We ran hybrid DFT (HSE06) on an interstitial H atom close to the interface between SiO2 and 4H-SiC(11-20) (1.8 Å into the amorphous SiO2 from interface 1, bonded to 1 O at charge +1, bonded to 1 O at charge -1) (remark: one site in one model; a metastable level; the H stays a proton, with its electrons on the stack's own atoms; this method missed its lab check) and found that its E_opt(0 → -1) above EV of 4H-SiC is 2.23 eV, its lattice relaxation energy following the vertical 0 → -1 transition is 0.76 eV, its E_opt(-1 → 0) above EV of 4H-SiC is 0.81 eV, its lattice relaxation energy following the vertical -1 → 0 transition is 0.66 eV and its configuration-coordinate difference ΔQ between the 0 and -1 charge states is 1.6 amu^½ Å.